With r2SCAN, we obtain for Co substituting for Al at the (211) twin boundary in θ-CuAl2 (one solute atom per 0.74 nm²) (remark: not checked against measurements) a ΔE$_{seg}$ for the lowest-energy segregation site, bulk CuAl$_{2}$ substitutional reference (negative = attractive) of -0.75 eV.